## orthorhombic BiGa2SbO8 (#65)
HSE06 results
computed band gap: 1.6 eV

## rhombohedral Ba4As2HBr (#166), +3% biaxial strain in the (0001) plane, other dimensions held
DSH results
computed band gap: 2.7 eV